Computed values

At the DFT-r2SCAN level, Hf substituting for Ti (7-fold site) in Ti5Te4 (space group I4/m) (1 in 15) shows an electronic density of states near the Fermi level (within about 0.4 eV) of 0.836 states/eV per atom. According to r²SCAN-L, a mercury substitutional on gallium (Hg_Ga) (next to 8 Ga and 4 La) in Ga6ScLa (space group P4/mmm) (on 1 of 24 sublattice sites) has an electronic density of states near the Fermi level (within about 0.4 eV) of 0.449 states/eV per atom. According to DFT-r2SCAN, W2NbS5Te (space group Cm) has an electronic density of states near the Fermi level (within about 0.4 eV) of 0.359 states/eV per atom. At the DFT-HSE06 level, Pd2LuSi2 (space group I4/mmm) shows an electronic density of states near the Fermi level (within about 0.4 eV) of 0.360 states/eV per atom. According to DFT-PBEsol, a neutral O vacancy in Sc3ZnO (space group Pm-3m) (40-atom cell) has an electronic density of states near the Fermi level (within about 0.4 eV) of 0.582 states/eV per atom. According to DFT-r2SCAN, Co substituting for Ru in RuO2 (space group P42/mnm) (25% Co) has an electronic density of states near the Fermi level (within about 0.4 eV) of 0.526 states/eV per atom. According to BEEF-vdW, ScRu2Ge2 (space group I4/mmm) has an electronic density of states near the Fermi level (within about 0.4 eV) of 0.561 states/eV per atom. According to vdW-DF3-opt2, ScCo6Ge4Si2 (space group P6/mmm) has an electronic density of states near the Fermi level (within about 0.4 eV) of 0.631 states/eV per atom. According to DFT-PBEsol, Y5Ga2Sn (space group Fmmm) (remark: doubtful: it relaxed to a cell whose proportions differ from the given one's by over 8%) has an electronic density of states near the Fermi level (within about 0.4 eV) of 1.071 states/eV per atom. According to DFT (LDA), the neutral nitrogen interstitial (N_i) in ordered Mg7In0.5Ga0.5 (space group P4/mmm) (supercell of 64 atoms) (remark: doubtful) has an electronic density of states near the Fermi level (within about 0.4 eV) of 0.350 states/eV per atom. According to DFT-r2SCAN, the neutral fluorine interstitial (F_i) in CoLa2CaO6 (space group R-3) (supercell of 30 atoms) has an electronic density of states near the Fermi level (within about 0.4 eV) of 0.179 states/eV per atom, a spin polarization near E_F of -52.85 %, a total spin moment m_s of the cell of 2 μB and a largest single-site spin moment (m_max) of 0.827 μB. According to DFT-r2SCAN, SrMgZnGe2 (space group F222) has an electronic density of states near the Fermi level (within about 0.4 eV) of 0.281 states/eV per atom. According to DFT-r2SCAN, a neutral vacant phosphorus site (Va_P) (next to 5 Re) in Re3P4 (space group P-1) (supercell of 35 atoms) has an electronic density of states near the Fermi level (within about 0.4 eV) of 0.412 states/eV per atom. At the vdW-DF3-opt2 level, FeTiSi (space group Pnma) shows an electronic density of states near the Fermi level (within about 0.4 eV) of 0.563 states/eV per atom. According to DFT-r2SCAN, a tantalum substitutional on zirconium (Ta_Zr) in Zr2Hf3CN4 (space group I4/mmm) (on 1 of 10 sublattice sites) (remark: doubtful) has an electronic density of states near the Fermi level (within about 0.4 eV) of 0.261 states/eV per atom. According to DFT-r2SCAN, Al6CuLi3Ni2Zr6 (space group P-6) has an electronic density of states near the Fermi level (within about 0.4 eV) of 0.526 states/eV per atom and a Zr3NiCu2Al3–Zr3NiLi2Al3 mixing energy (P-62m endmembers as reference) of 1.474 meV/atom. According to DFT-PBEsol, a neutral Sb vacancy in Mg2Pt5Sb (space group Pbam) (32-atom cell) has an electronic density of states near the Fermi level (within about 0.4 eV) of 0.328 states/eV per atom. According to DFT-HSE06, a neutral copper-on-calcium antisite (Cu_Ca) in Cu2Ca2PAs (space group P-6m2) (supercell of 24 atoms) has an electronic density of states near the Fermi level (within about 0.4 eV) of 0.103 states/eV per atom. At the rVV10 level, a neutral tellurium-on-platinum antisite (Te_Pt) (next to 3 Se and 3 Te) in PtSeTe (space group P-3m1) (supercell of 36 atoms) shows an electronic density of states near the Fermi level (within about 0.4 eV) of 0.384 states/eV per atom. At the r²SCAN+SOC level, Cu2HgSnS2Te2 (space group Fmm2) shows an electronic density of states near the Fermi level (within about 0.4 eV) of 0.139 states/eV per atom. At the DFT-HSE06 level, a neutral vacant molybdenum site (Va_Mo) in MoTa3 (space group P4/nmm) (supercell of 32 atoms) shows an electronic density of states near the Fermi level (within about 0.4 eV) of 0.858 states/eV per atom. According to DFT (LDA), a bromine substitutional on sulfur (Br_S) in ZrHfCS (space group P63mc) (on 1 of 8 sublattice sites) has an electronic density of states near the Fermi level (within about 0.4 eV) of 0.261 states/eV per atom. According to DFT-r2SCAN, ordered Mo0.125W0.875N (space group Imm2) has an electronic density of states near the Fermi level (within about 0.4 eV) of 0.315 states/eV per atom and a MoN–WN mixing energy (P63/mmc endmembers as reference) of 7.092 meV/atom. At the DFT-r2SCAN level, a lead substitutional on gallium (Pb_Ga) in GaPdRhTi (space group I-4m2) (on 1 of 8 sublattice sites) shows an electronic density of states near the Fermi level (within about 0.4 eV) of 0.562 states/eV per atom.